First-principles data

Task: estimate the GW (G0W0@HSE06) result for K2Ca3I8 (C2/m, No. 12) (start: HSE06).
Answer: computed energy band gap 6.66 eV